Computed values

Formula & Symmetry & Functional & Result \\
\hline
CdHg$_{3}$Se$_{3}$S & R3m & Stillinger-Weber (force field) & polycrystalline shear modulus in the Voigt-Reuss-Hill approximation 23.00 GPa; Hill-averaged Young's modulus 60.60 GPa; largest normal-mode wavenumber at the simulation cell's Brillouin-zone center 335.0 cm-1; E$_{mix}$ (ref. CdHg$_{3}$Se$_{4}$ and CdHg$_{3}$S$_{4}$, both P$\bar{4}$3m) 2.783 meV atom⁻¹; Hill-averaged Poisson ratio 0.317; isotropic aggregate V$_{P}$ 3.388 km s⁻¹ \\
IrRhP$_{4}$ & Pc & SevenNet-l3i5 (machine-learned potential) & polycrystalline shear modulus in the Voigt-Reuss-Hill approximation 45.96 GPa; Hill-averaged Young's modulus 126.5 GPa; largest normal-mode wavenumber at the simulation cell's Brillouin-zone center 441.2 cm-1; E$_{mix}$ (ref. RhP$_{2}$ and IrP$_{2}$, both P21/c) -3.388 meV atom⁻¹; Hill-averaged Poisson ratio 0.376; isotropic aggregate V$_{P}$ 5.541 km s⁻¹ \\
IrRhCo$_{2}$ & I$\bar{4}$m2 & PET-OMat-S (machine-learned potential) & polycrystalline shear modulus in the Voigt-Reuss-Hill approximation 127.4 GPa; Hill-averaged Young's modulus 292.8 GPa; elastic stiffness coefficient c$_{11}$ 244.1 GPa; elastic stiffness coefficient c$_{12}$ 93.57 GPa; elastic stiffness coefficient c$_{13}$ 77.75 GPa; elastic stiffness coefficient c$_{33}$ 267.2 GPa \\
Co$_{2}$PdNi & I$\bar{4}$m2 & PET-OMat-S (machine-learned potential) & polycrystalline shear modulus in the Voigt-Reuss-Hill approximation 78.27 GPa; Hill-averaged Young's modulus 202.3 GPa; elastic stiffness coefficient c$_{11}$ 217.1 GPa; elastic stiffness coefficient c$_{12}$ 126.5 GPa; elastic stiffness coefficient c$_{13}$ 135.4 GPa; elastic stiffness coefficient c$_{33}$ 234.3 GPa \\